When cubic BaTiO$_{3}$ (Pm$\bar{3}$m, cubic) is calculated with Meep, on r²SCAN with the gap of HSE06, the wire-grid extinction ratio at 248 nm is 29.0 dB and the wire-grid transmittance at 248 nm is 43 %.
We ran r²SCAN on ScNbRu$_{2}$ (Fm$\bar{3}$m, cubic) and found that its resistivity at 300 K of a square wire 8 nm wide in r2SCAN, with any correction for spin-orbit coupling is 48.3 μΩ cm, its Drude lifetime of the electrons at 300 K in r2SCAN, with any correction for spin-orbit coupling is 69.3 fs, its phonon-limited resistivity at 77 K by Ziman's formula is 1.00 μΩ cm, its plasma energy in r2SCAN, with any correction for spin-orbit coupling is 2.86 eV, its rise of the phonon-limited resistivity with temperature at 300 K in r2SCAN, with any correction for spin-orbit coupling is 0.379 % per K and its ratio of the highest to the lowest resistivity by direction in r2SCAN, with any correction for spin-orbit coupling is 1.00.